Task: estimate the HISS result for MoWFe$_{2}$Pt$_{4}$ (P4/mmm) (2 + 2 superlattice).
Answer: D(E) averaged from about 0.4 eV below to about 0.4 eV above E$_{F}$ 0.319 states/eV per atom, near-E$_{F}$ spin polarization -6.56 % and largest local spin magnetic moment μ$_{spin}$ 3.427 μB

Q: What does SevenNet-0 (machine-learned potential) give for In$_{2}$Ga$_{2}$P$_{2}$AsSb (C2) (3 + 3 superlattice)?
A: The enthalpy of formation is -0.23 eV atom⁻¹.

Q: What does HSE06 give for W$_{3}$Sn (Pm$\bar{3}$n)?
A: The cell volume per atom is 16.6 Å^3/atom.

Q: What does PBEsol+SOC give for SmCoSi (P4/nmm)?
A: The total magnetic moment per atom is 1.99 μB per atom.

Task: estimate the HSE06 result for V$_{5}$Cu (P4/mmm).
Answer: D(E) averaged from about 0.4 eV below to about 0.4 eV above E$_{F}$ 0.890 states/eV per atom

Q: What does LDA give for FeCoNi$_{2}$ (P4/mmm) (remark: doubtful: it includes the strain energy of another functional's geometry)?
A: The enthalpy of formation is -0.02 eV atom⁻¹.

Task: estimate the PBEsol result for TaNbZn4Tl2 (P4/mmm) (1 + 1 superlattice).
Answer: enthalpy of formation 0.14 eV atom⁻¹

Task: estimate the r²SCAN result for InGaSe$_{3}$ (R3m).
Answer: m$_{h}$* (harmonic average over directions) 0.699 mₑ

Task: estimate the PBEsol result for Hf$_{2}$TaWSi$_{2}$ (P2$_{1}$/m) (4 + 4 superlattice).
Answer: reflectivity at 589 nm 50.57 %, index of refraction at 589 nm 3.466, optical extinction coefficient at a wavelength of 589 nm 2.847, index of refraction at 193 nm 2.049 and optical extinction coefficient at a wavelength of 193 nm 2.048

Task: estimate the PET-OMat-S (machine-learned potential) result for Li$_{2}$LaBiSe$_{4}$ (P2/m).
Answer: enthalpy of formation -1.22 eV atom⁻¹

Q: What does PBEsol give for Al2SbAs (P-421m) (2 + 2 superlattice)?
A: The effective mass of electrons is 0.25 mₑ.

Task: estimate the PET-MAD-S 1.6 (machine-learned potential) result for monoclinic TiNbW2C3 (Cm, #8) (superlattice with 1/1 periodicity).
Answer: elastic Debye temperature θ$_{D}$ 492.5 K